{"formula": "TiO2 (titanium dioxide)", "sg": "No. 62", "measured": "TiO2 (phase not stated): formation enthalpy -944.7 kJ/mol (298 K)", "xc": "GGA-PBEsol", "remark": "doubtful: it includes the strain energy of another functional's geometry", "formation enthalpy [eV per atom]": -3.10}
{"formula": "Ru4Ir", "sg": "No. 8", "case": "+3% axial strain in the [010] direction", "xc": "MACE-MPA-0 (machine-learned potential)", "E_strain [meV atom⁻¹]": 21.08, "uniaxial stress σ (positive in tension) [GPa]": 15.29}
{"formula": "B2 W0.5Mo0.5", "xc": "GGA-PBEsol", "C44 [GPa]": 131.5, "Hill-averaged Poisson ratio": 0.293, "longitudinal wave speed c_L in a polycrystal [km s⁻¹]": 5.750, "transverse sound velocity v_t of the polycrystalline aggregate [km s⁻¹]": 3.109, "Debye temperature from elastic wave velocities [K]": 414.4}
{"formula": "Li2MnTa2O7", "sg": "No. 63", "xc": "PBE+U", "lattice parameter a [Å]": 18.33, "b-axis lattice constant [Å]": 5.397, "unit-cell parameter c [Å]": 5.604}